First-principles data

Within HSE06, the (100) facet of LaInO in P4/nmm (film thickness 10.1 Å) (remark: doubtful: it includes the strain energy of another functional's geometry) is found to have a surface energy σ of 0.60 J m⁻².

The (010) facet of AgInSeTe in Cc (film thickness 4.4 Å) was studied in PET-MAD-S 1.6 (machine-learned potential), where its surface energy σ equals 0.26 J m⁻².

Within PBEsol, the (100) facet of SrRhNiSb2 in P4/nmm (film thickness 8.9 Å) is found to have a surface energy σ of 0.86 J m⁻².

Within HSE06, the (10-10) facet of FePt2 in P63/mmc (film thickness 14.9 Å) (remark: doubtful: it includes the strain energy of another functional's geometry) is found to have a surface energy σ of 1.72 J m⁻².

The (100) facet of Sr2MgZnBi4 in I-4m2 (film thickness 11.4 Å) was studied in LDA, where its surface energy σ equals 0.80 J m⁻².

The (110) facet of Pt4PdCu4 in I4/mmm (film thickness 11.3 Å) was studied in EAM (force field), where its surface energy σ equals 2.14 J m⁻².

Within HSE06, the (100) facet of RbO4Br in Pnma (film thickness 4.7 Å) is found to have a surface energy σ of 0.11 J m⁻².

Within BEEF-vdW, the (010) facet of PbCuF4 in C2/m (film thickness 11.5 Å) (remark: doubtful: it includes the strain energy of another functional's geometry) is found to have a surface energy σ of 0.33 J m⁻².